Ba3PCl3 [Pm-3m] / TASK / theoretical electronic band gap 2.2 eV
MgK2ZnF6 [Fm-3m] / DD-PBE0 / theoretical electronic band gap 11.8 eV
Pt2AgAu [P2/m], under biaxial strain of +1% in the (001) plane / EAM (force field) / lowest zone-centre optic mode frequency (negative when imaginary) 52.34 cm-1
Gd2Si2O7 (gadolinium pyrosilicate) [C2/m], under biaxial strain of +1.5% in the (100) plane / MACE-MPA-0 (machine-learned potential) / strain energy 3.647 meV per atom / half-trace of the in-plane stress tensor (compression negative) 2.818 GPa
CaMgGe [F-43m] / DFT-r2SCAN / effective mass of electrons 0.36 m_0
Mg4HgSTe4 [R3m], using the Cd4HgSTe4 cell parameters / MN15-L / theoretical electronic band gap 1.0 eV
BaCu2O2 [I41/amd] / AM05 / theoretical electronic band gap 1.4 eV
HfNbTi2N2 [Pm] / DFT-HSE06 / theoretical electronic band gap 0.0 eV
VRuAs [F-43m] / DFT-HSE06 / theoretical minimum vertical band gap 1.933 eV
VCdI4 [C2/m] / DFT-r2SCAN / effective mass of electrons 0.47 m_0
NaCuSe [Cmcm] / DFT-r2SCAN / longest center-to-vertex distance in the Se coordination polyhedron 2.269 Å
IrAg7 [Fm-3m] / DFT-r2SCAN / lowest zone-centre optic mode frequency (negative when imaginary) 75.80 cm-1
RbNaMg2P2 [P4mm] / LDA+SOC / theoretical minimum vertical band gap 1.306 eV
ZrAuGa [C2/m] / DFT-PBEsol / resistivity ρ at 300 K 45 micro-ohm cm
Cd3Pt4Zn [I4/mmm] / DFT-HSE06 / formation energy from the elements -0.5 eV/atom
BeZnTe2 [I-42d] / DFT-HSE06 / theoretical electronic band gap 2.8 eV
ZrVI6 [P-31m], at a pressure of 8 GPa / r2SCAN+D3(BJ) (remark: not the ground state) / average volume per atom 29 A^3/atom
chalcopyrite magnesium germanium phosphide, +2% biaxial (100) strain at constant perpendicular cell length / HISS+SOC / theoretical minimum vertical band gap 2.470 eV / strain energy 8.961 meV per atom / half-trace of the in-plane stress tensor (compression negative) 3.171 GPa [experimental value: unstrained MgGeP2 (sphalerite, F-43m): band gap = 2.0 eV]
InScAl3N5 [R3m], -1.2% uniaxial deformation along [0001] / DFT-HSE06 / average volume per atom 12 A^3/atom
Rb2Cd2F4BrCl [I4mm], at 0.5 GPa / DFT-PBEsol / a-axis length 5.955 Å / unit-cell edge length c 12.94 Å / mass density 4.250 g/cm³ / average distance from each atom to its closest neighbor 2.385 Å / d_min(F–first shell) 2.219 Å / longest center-to-vertex distance in the F coordination polyhedron 2.226 Å
WNi2 [P6/mmm] / DFT-HSE06 (remark: doubtful: it includes the strain energy of another functional's geometry) / formation energy from the elements 0.1 eV/atom
Ba5Bi2OTe [P4/mmm] / DFT-HSE06 (remark: without LO-TO splitting) / highest optical phonon frequency at Γ 205 cm-1
Hf3ZrC2N2 [P4mm], on the lattice of Hf3TiC2N2 / DFT-PBEsol / theoretical electronic band gap 0.0 eV
YInSSe [R3m] / DFT-r2SCAN (remark: doubtful: it includes the strain energy of another functional's geometry) / formation energy from the elements -1.6 eV/atom